First-principles data

| Crystal | Symmetry | Case | Method | Density of states within about 0.2 eV of the Fermi level [states/eV per atom] | Mean Fermi velocity [10⁵ m/s] | Energy relative to the unstrained cell [meV/atom] | Mean in-plane stress, positive in tension [GPa] |
|---|---|---|---|---|---|---|---|
| tetragonal V-Sn compound V2Sn | I4/mmm, #139 | (001) in-plane biaxial strain of +4.5%, no out-of-plane cell relaxation | PBEsol | 0.721 | 3.038 | 64.22 | 13.52 |